Calculated properties

Σ17(530) grain boundary in Cu (structure 2) by r2SCAN (CP2K, on a learned potential's structure, mesh ang: 28, transmission mesh ang: 130) -> specific resistance 0.209 fΩ m²
Σ19(331) grain boundary in Cu (structure 2) with O at interstitial site 2 by r2SCAN (CP2K, on a learned potential's structure, mesh ang: 28, transmission mesh ang: 130) -> specific resistance 0.692 fΩ m²
(10$\bar{1}$1) GB in Ru missing one atom each at its spacious site and its tight site by r2SCAN (our DFT code, on a learned potential's structure, mesh ang: 28, transmission mesh ang: 130) -> specific resistance 0.267 fΩ m²